Computed values

Q: What does PBEsol+U give for Mg₃ZnO₄ (space group Pm-3m)?
A: The calculated lowest direct bandgap is 3.473 eV.

Q: What does OFR2 give for Hf2Ti2N3 (space group Imm2) (remark: doubtful: the average over energy may be far from the value at the Fermi level itself, and can even change the other way)?
A: The density of states within about 0.2 eV of the Fermi energy is 0.420 states/eV per atom.